triclinic Mn4Al11 by r²SCAN, for the best-conducting or the mean polarisation (remark: above a zero of ε1 at 0.47 eV that is too damped to count) -> first plasmon energy Ep (best-conducting or mean polarisation) 17.83 eV
monoclinic ZrIr3Si2 in C2/m, monoclinic by r²SCAN+rVV10, for the best-conducting or the mean polarisation (remark: above a zero of ε1 at 0.56 eV that is too damped to count) -> first plasmon energy Ep (best-conducting or mean polarisation) 22.24 eV
orthorhombic Tb3Ni2Ga9 in Immm, orthorhombic by r²SCAN, for the best-conducting or the mean polarisation (remark: above a zero of ε1 at 1.10 eV that is too damped to count) -> first plasmon energy Ep (best-conducting or mean polarisation) 14.51 eV
rhombohedral Zr8C3N2 in R-3m, rhombohedral by r²SCAN, for the best-conducting or the mean polarisation (remark: above a zero of ε1 at 1.52 eV that is too damped to count) -> first plasmon energy Ep (best-conducting or mean polarisation) 16.64 eV
Cu2MnAl Heusler alloy by r²SCAN, for the best-conducting or the mean polarisation (remark: above a zero of ε1 at 2.41 eV that is too damped to count) -> first plasmon energy Ep (best-conducting or mean polarisation) 15.17 eV
tetragonal Pt5Cu2Sn in P4/mmm, tetragonal by r²SCAN, for the best-conducting or the mean polarisation (remark: above a zero of ε1 at 4.78 eV that is too damped to count) -> first plasmon energy Ep (best-conducting or mean polarisation) 20.26 eV
tetragonal U2PtC2 in I4/mmm, tetragonal by r²SCAN, for the best-conducting or the mean polarisation (remark: above a zero of ε1 at 1.41 eV that is too damped to count) -> first plasmon energy Ep (best-conducting or mean polarisation) 16.76 eV
L10 MnAl by r²SCAN, for the best-conducting or the mean polarisation (remark: above a zero of ε1 at 2.16 eV that is too damped to count) -> first plasmon energy Ep (best-conducting or mean polarisation) 17.48 eV
orthorhombic Hf4N in Cmce, orthorhombic by r²SCAN, for the best-conducting or the mean polarisation (remark: above a zero of ε1 at 0.34 eV that is too damped to count) -> first plasmon energy Ep (best-conducting or mean polarisation) 16.67 eV
orthorhombic Nb2BC in Cmcm, orthorhombic by r²SCAN, for the best-conducting or the mean polarisation (remark: above a zero of ε1 at 1.30 eV that is too damped to count) -> first plasmon energy Ep (best-conducting or mean polarisation) 22.61 eV
tetragonal La2BiO2 in I4/mmm, tetragonal, wavelength: 555, thickness: 200 by PBEsol, for the best-conducting or the mean polarisation -> first plasmon energy Ep (best-conducting or mean polarisation) 1.85 eV
rhombohedral Hg4In5Te in R-3m, rhombohedral by r²SCAN+rVV10, for the best-conducting or the mean polarisation -> first plasmon energy Ep (best-conducting or mean polarisation) 10.98 eV
monoclinic Pd2InTe in P2_1/c, monoclinic by r²SCAN, for the best-conducting or the mean polarisation -> first plasmon energy Ep (best-conducting or mean polarisation) 14.34 eV
tetragonal Y4GeSe3 in I4/mmm, tetragonal by r²SCAN, for the best-conducting or the mean polarisation (remark: above a zero of ε1 at 1.47 eV that is too damped to count) -> first plasmon energy Ep (best-conducting or mean polarisation) 16.50 eV
tetragonal Sc2Au2Sn in P4/mbm, tetragonal by r²SCAN, for the best-conducting or the mean polarisation (remark: above a zero of ε1 at 4.73 eV that is too damped to count) -> first plasmon energy Ep (best-conducting or mean polarisation) 12.54 eV
ScIr3B2 in P6/mmm, wavelength: 633, thickness: 10 by PBEsol, for the best-conducting or the mean polarisation (remark: above a zero of ε1 at 0.70 eV that is too damped to count) -> first plasmon energy Ep (best-conducting or mean polarisation) 10.62 eV
tetragonal ThCu2Si2 in I4/mmm, tetragonal by r²SCAN, for the best-conducting or the mean polarisation (remark: above a zero of ε1 at 0.95 eV that is too damped to count) -> first plasmon energy Ep (best-conducting or mean polarisation) 15.92 eV
hexagonal PrPtSb in P6_3mc, hexagonal by r²SCAN, for the best-conducting or the mean polarisation (remark: above a zero of ε1 at 0.35 eV that is too damped to count) -> first plasmon energy Ep (best-conducting or mean polarisation) 13.65 eV
tetragonal Ti4NbIn3 in I4/mmm, tetragonal by r²SCAN, for the best-conducting or the mean polarisation (remark: above a zero of ε1 at 0.23 eV that is too damped to count) -> first plasmon energy Ep (best-conducting or mean polarisation) 14.63 eV
PtAu2Sn4 in C2/m by r²SCAN+rVV10, for the best-conducting or the mean polarisation -> first plasmon energy Ep (best-conducting or mean polarisation) 13.92 eV
hexagonal HfWSi in P-62m, hexagonal by r²SCAN, for the best-conducting or the mean polarisation (remark: above a zero of ε1 at 1.15 eV that is too damped to count) -> first plasmon energy Ep (best-conducting or mean polarisation) 21.37 eV
orthorhombic La4IrSe3 in Cmmm, orthorhombic by r²SCAN, for the best-conducting or the mean polarisation (remark: above a zero of ε1 at 1.44 eV that is too damped to count) -> first plasmon energy Ep (best-conducting or mean polarisation) 11.56 eV
BaMg4Ag in Pmma by r²SCAN, for the best-conducting or the mean polarisation -> first plasmon energy Ep (best-conducting or mean polarisation) 8.93 eV
orthorhombic LiMg3Ga3 in Cmcm, orthorhombic, wavelength: 633, thickness: 10 by r²SCAN, for the best-conducting or the mean polarisation -> first plasmon energy Ep (best-conducting or mean polarisation) 12.76 eV